{"formula": "YAlGe(10-13) slab", "sg": "P63/mmc, no. 194", "xc": "DFT (r2SCAN)", "surface energy γ [J/m²]": 0.91}
{"formula": "Sc5O4(01-13) slab", "sg": "P-3m1, no. 164", "xc": "DFT (r2SCAN)", "surface energy γ [J/m²]": 1.07}
{"formula": "Sc3WN(221) slab", "sg": "Pm-3m, no. 221", "xc": "DFT (r2SCAN)", "surface energy γ [J/m²]": 1.72}
{"formula": "Y3S4(310) slab", "sg": "Pm-3m, no. 221", "xc": "DFT (r2SCAN)", "surface energy γ [J/m²]": 0.83}
{"formula": "TaMo3(212) slab", "sg": "P4/mmm, no. 123", "xc": "DFT (r2SCAN)", "surface energy γ [J/m²]": 3.22}
{"formula": "CdSb2Se2S2", "sg": "Pnma", "case": "(102) surface", "xc": "r2SCAN+D4", "surface energy γ [J/m²]": 0.32}
{"formula": "HgCd2(10-11) slab", "sg": "P63/mmc, no. 194", "xc": "r2SCAN+rVV10", "surface energy γ [J/m²]": 0.61}
{"formula": "Al6Sb4Te3(011) slab", "sg": "Imm2, no. 44", "xc": "r2SCAN+rVV10", "remark": "may be polar", "surface energy γ [J/m²]": 0.53}
{"formula": "PbSn3O8(11-1) slab", "sg": "P2, no. 3", "xc": "r2SCAN+rVV10", "surface energy γ [J/m²]": 1.61}
{"formula": "NaLiTe(100) slab", "sg": "P4/nmm, no. 129", "xc": "r2SCAN+rVV10", "surface energy γ [J/m²]": 0.36}
{"formula": "AlBO3(10-12) slab", "sg": "P6322, no. 182", "xc": "DFT (r2SCAN)", "surface energy γ [J/m²]": 0.93}
{"formula": "Pb2Bi2Te2Se3", "sg": "P-3m1", "case": "(0001) surface", "xc": "r2SCAN+rVV10", "surface energy γ [J/m²]": 0.15}